The (001) surface of open-framework Si (Si24) in Cmcm (19.0 Å film, hydrogen-capped) was studied in GGA-PBEsol, where its E_surf with the bulk solid and H2 molecules as reference states equals 0.098 J/m2.